Calculated properties

diamond-cubic Ge [Fd-3m], Al on Ge's site next to interstitial F, at the measured lattice, charge 0, C1 but nearly Cs symmetry; r²SCAN (remark: the cell may be too small); length of the Al–F bond at the defect center in a supercell of 64 lattice sites with single-k-point sampling: 1.749 Å; net μ<sub>spin</sub>: 0 Bohr magnetons
AlN(0001), with three F for every four top Al atoms, surface Al atom (bonded to F and 3 N; 1.7 Å below the adsorbate-free surface's top heavy atom; one of 5 alike) beside intact adsorbed SiH2Cl2, coverage 1.00 per nm²; r2SCAN+rVV10 (remark: the slab has an unscreened polarization field; at best metastable, as a reacted form is lower; a bond of the surface opens); bond distance R(Al–F): 1.65 Å; Al-N bond length (min): 1.89 Å; distance from Al to its farthest bonded N neighbor: 1.91 Å